Simulation summary

AlTlS2 [C2/c], Be_Al center by the study of a defect (r²SCAN, against HSE06's band edges, with one trapped carrier's self-interaction removed) → defect formation energy (DFE) with E_F at the center of the band gap, under defect-favoring growth conditions 0.14 eV
(CH4)8(CS2) [C2], B_C center by the study of a defect (r²SCAN+rVV10, against HSE06's band edges) → defect formation energy (DFE) with E_F at the center of the band gap, under defect-favoring growth conditions 1.31 eV
BC2N [Pmm2], H_i center by the study of a defect (r²SCAN+rVV10, against HSE06's band edges) → defect formation energy (DFE) with E_F at the center of the band gap, under defect-favoring growth conditions 5.01 eV
BeZn2CdTe4 [Pmn21], H_i center by the study of a defect (r²SCAN+rVV10, against HSE06's band edges) → defect formation energy (DFE) with E_F at the center of the band gap, under defect-favoring growth conditions 1.69 eV
AgInSiSe4 [I-4], Al on Si's site by the study of a defect (r²SCAN, against HSE06's band edges, with one trapped carrier's self-interaction removed) → defect formation energy (DFE) with E_F at the center of the band gap, under defect-favoring growth conditions 0.13 eV
ZnLa4O4TeSe2 [I-4m2], As_Se center by the study of a defect (r²SCAN, against HSE06's band edges, with one trapped carrier's self-interaction removed) → defect formation energy (DFE) with E_F at the center of the band gap, under defect-favoring growth conditions 0.24 eV
WSc2O6 [P42/mnm], F_i center by the study of a defect (r²SCAN, against HSE06's band edges) → defect formation energy (DFE) with E_F at the center of the band gap, under defect-favoring growth conditions 1.75 eV, formation energy of interstitial F at mid-gap, referenced to elemental F -1.31 eV
zinc orthotitanate [I-42d], H_i center by the study of a defect (r²SCAN, against HSE06's band edges, with one trapped carrier's self-interaction removed) → defect formation energy (DFE) with E_F at the center of the band gap, under defect-favoring growth conditions 0.37 eV
Sc2Ca2O5 [Pnma], H_i center by the study of a defect (r²SCAN, against HSE06's band edges) → defect formation energy (DFE) with E_F at the center of the band gap, under defect-favoring growth conditions 1.20 eV
ZnBe4S5 [P21], Al on Zn's site by the study of a defect (r²SCAN, against HSE06's band edges) → defect formation energy (DFE) with E_F at the center of the band gap, under defect-favoring growth conditions 0.37 eV
defect chalcopyrite mercury thiogallate [I-4], Zn_Ga center by the study of a defect (r²SCAN+rVV10, against HSE06's band edges) → defect formation energy (DFE) with E_F at the center of the band gap, under defect-favoring growth conditions 0.65 eV
HfAu2MgO4 [P2/m], N_O center by the study of a defect (r²SCAN, against HSE06's band edges) → defect formation energy (DFE) with E_F at the center of the band gap, under defect-favoring growth conditions 3.59 eV